DFT results

When the band of the O-H stretch of hydrogen-bonded OH bonded to Si (one mode per cell) at the reacting site after the step Hf-O-H* + SiMe3(NMe2) → Hf-O-SiMe3* + HNMe2 (earlier: HfCl4 binds at O-H and loses Cl as HCl, then H2O replaces the grafted group's Cl with OH, releasing HCl (three times)) on hydroxylated α-cristobalite SiO2(101) (single silanols, 4.9 OH/nm²) (supercell cross-section 1.6 nm²) is calculated with r2SCAN+rVV10 (remark: such values missed their lab check in r2SCAN+rVV10; the product may have lower forms), the vibrational frequency in the harmonic approximation is 3429 cm⁻¹ and the ν̃_harm with H replaced by ²H is 2503 cm⁻¹.
We ran HSE06 at r2SCAN's lattice on yttrium at the hafnium position adjacent to a hydrogen interstitial defect in hafnium(IV) oxide (HfO2) in Pca21, No. 29 (charge +1, C1 symmetry, local vibrational mode: the highest of 2, mainly a stretch of O-H) and found that its vibrational frequency in the harmonic approximation is 3673 cm⁻¹.